Q: What does r2SCAN give for Ti2Ta3Nb2 (space group C2/m, No. 12)?
A: The Nb NQCC (absolute value) is 13.3 MHz and the highest NQR transition frequency for Nb is 2.14 MHz.